First-principles data

* TiN on 2.65 nm HfO2 and 0.5 nm SiO2, oxygen plane with 2 N, contact plane with 4 Pt: PBEsol rigid separation W_sep 4.31 J/m2
* B-type CoSi2/Si (1/3 B in plane 2, doping 3 × 10²⁰ cm⁻³): PBE W_sep 2.65 J/m2, depth of the Fermi energy within the bands of the slab itself 0.071 eV, common logarithm of the n-contact specific contact resistance -8.57 Ω cm², log10 of the p-type specific contact resistance -9.22 Ω cm²